Simulation summary

r2SCAN+rVV10 run on ordinary-density a-SiO2 constructed with a bond-switching algorithm, one Kr atom, single-cell bottleneck in a ring containing 7 silicon and 7 oxygen atoms, center-to-nearest-atom distance 2.22 Å in the pristine glass, closest approach 2.69 Å between Kr and O, evaluated at the transition state (remark: the glass is a bond-switching model) finished: largest harmonic wavenumber of the guest species with the host immobilized = 210 cm-1, 2nd largest harmonic wavenumber of the guest species with the host immobilized = 160 cm-1
rev-vdW-DF2 with HSE06 band edges run on cubic SrTiO3 (Pm-3m), interstitial B, with the pure elements as reservoirs (remark: a lower state may be missing; not checked against measurements) finished: defect formation energy with EF halfway between the VBM and CBM = -2.76 eV, preferred defect charge q with the electron chemical potential at mid-gap = 3 e
r2SCAN+rVV10 run on M-phase (P21/c) HfO2 (010) film with 6 layers of metal ions and vacuum on both sides, uncapped, biaxial strain: -3% (remark: the same calculation in HSE06 missed its lab check; the k-mesh can miss a band edge) finished: IE from the bulk valence band edge (two-face mean) = 8.46 eV
r²SCAN run on In-Ga-Zn oxide (amorphous, 4:1:1 metal atomic ratio), In atom (bonded to 6 O at 2.08 to 2.30 Å), quenched structure 1, no defects (remark: such values missed their lab check, which had only other elements; a learned potential made the glass) finished: quadrupole coupling constant C_Q of ¹¹⁵In = -194 MHz, ηQ = 0.46
PBEsol run on interstitial B at the Σ5 (310)[001] symmetric tilt grain boundary in θ-CuAl2, area per solute atom of 0.91 nm² (remark: not checked against measurements) finished: solute-induced change in the work of separation per solute atom in the Rice-Wang model, solute staying where cleavage leaves it (negative = embrittling) = -0.18 eV
transition-state theory on HSE06-D3(BJ)//r2SCAN+rVV10 run on Cu2O(100) with 5.6 bridging OH per nm² (a model of copper's native oxide), reaction O-H* + Mo(NMe2)4 → O-Mo(NMe2)3* + HNMe2 (Mo(NMe2)4 = tetrakis(dimethylamido)molybdenum), 1.43 nm² cell, gas at 10 Pa (remark: r2SCAN+rVV10 missed its lab check on sticking probabilities) finished: lg(r_net / s⁻¹) per site, competing pathways excluded, T = 150 °C = 3.8, lg(r_net / s⁻¹) per site, competing pathways excluded, T = 250 °C = 2.8, lg(r_net / s⁻¹) per site, competing pathways excluded, T = 350 °C = 1.9, lg(r_net / s⁻¹) per site, competing pathways excluded, T = 450 °C = 1.1
LAK on r2SCAN geometries run on In-Ga-Zn oxide (amorphous, 2:1:1 metal atomic ratio), O atom (bonded to 3 In and 1 Ga at 1.96 to 2.35 Å), quenched structure 1, no defects (remark: such values missed their lab check; a learned potential made the glass) finished: ¹⁷O C_Q = 3.49 MHz
r2SCAN on r2SCAN+rVV10 geometries run on pristine RuAl (110) facet, C atom (in C8H10O2Ru; bonded to 2 H, C and Ru; one of 2 alike) of reacted tricarbonyl(2,3-dimethylbutadiene)ruthenium (split into C8H10O2Ru (on Al and Ru) and CO (on Ru)), coverage 1.00 × 10¹⁴ cm⁻² (remark: other products may be lower; a charge-transfer final state, so the main line may lie higher) finished: net Bader charge of the core-ionized carbon atom, core-hole charge included = -1.21 e, number of electrons gained by the adsorbate on core-hole formation from Bader analysis, which overestimates the charge transfer = 0.89